Computed values

Within PBEsol, AlGaInSb3 (Imm2) (+1% uniaxial strain along [001], other dimensions held) is found to have an avg. NN distance rNN of 2.698 angstrom, a minimum first-shell distance around Ga of 2.673 angstrom and a first-shell Ga bond distance (max.) of 2.682 angstrom.
Within PBEsol, ordered Sn0.125Ge0.125Si0.75 (Pm) (+1.5% uniaxial strain along [010], other dimensions held) is found to have an avg. NN distance rNN of 2.389 angstrom, a minimum first-shell distance around Ge of 2.414 angstrom and a first-shell Ge bond distance (max.) of 2.574 angstrom.
Within PBEsol, Al3As2Sb (Imm2) (+2.4% uniaxial strain along [100], other dimensions held) is found to have an avg. NN distance rNN of 2.505 angstrom, a minimum first-shell distance around Sb of 2.652 angstrom and a first-shell Sb bond distance (max.) of 2.670 angstrom.
CaSnO3 (Pm-3m) (on the lattice of CaTiO3) was studied in PBE, where its avg. NN distance rNN equals 2.101 angstrom and its avg. NN distance at the Sn site (6 neighbors) equals 1.940 angstrom.
Within PBEsol, ordered Cd0.5Zn0.5Te0.5Se0.5 (R3m) (+2.4% shear strain between [1-100] and [0001]) is found to have an avg. NN distance rNN of 2.536 angstrom, a minimum first-shell distance around Te of 2.628 angstrom and a first-shell Te bond distance (max.) of 2.804 angstrom.
Within PBEsol, pyrargyrite Ag3SbS3 (R3c) (-2.4% biaxial strain in the (0001) plane, other dimensions held) is found to have an avg. NN distance rNN of 2.408 angstrom, a minimum first-shell distance around Sb of 2.505 angstrom and a first-shell Sb bond distance (max.) of 2.505 angstrom.
Within PBEsol, a sheet of Bi2GeTe4 (+1% biaxial strain in its plane) is found to have an avg. NN distance rNN of 3.016 angstrom, a vertical distance between the top and bottom atoms of 10.82 angstrom, a minimum first-shell distance around Ge of 2.985 angstrom and a first-shell Ge bond distance (max.) of 2.985 angstrom.
ZrTiGeSi3 (C2) (+2% biaxial strain in the (001) plane, other dimensions held) was studied in LDA, where its avg. NN distance rNN equals 2.606 angstrom, its minimum first-shell distance around Si equals 2.587 angstrom and its first-shell Si bond distance (max.) equals 3.350 angstrom.
Within PBE+D3(BJ), Co5O12Sb (C2/m) (+2.25% shear strain between [010] and [001]) is found to have an avg. NN distance rNN of 1.895 angstrom, a minimum first-shell distance around Sb of 2.013 angstrom and a first-shell Sb bond distance (max.) of 2.015 angstrom.
trigonal Te (P3121) (+2% biaxial strain in the (0001) plane) was studied in PBE+D3(BJ) (remark: doubtful), where its avg. NN distance rNN equals 2.926 angstrom, its minimum first-shell distance around Te equals 2.926 angstrom and its first-shell Te bond distance (max.) equals 2.926 angstrom.
Ge2Sb2Te5 (Cm) (+2.4% uniaxial strain along [010], other dimensions held) was studied in PBEsol, where its avg. NN distance rNN equals 2.842 angstrom, its minimum first-shell distance around Ge equals 2.738 angstrom and its first-shell Ge bond distance (max.) equals 3.231 angstrom.
A sheet of ordered SnS1.25Se0.75 (+1.2% biaxial strain in its plane) was studied in PBEsol, where its avg. NN distance rNN equals 2.612 angstrom, its vertical distance between the top and bottom atoms equals 3.337 angstrom, its minimum first-shell distance around Sn equals 2.572 angstrom and its first-shell Sn bond distance (max.) equals 2.712 angstrom.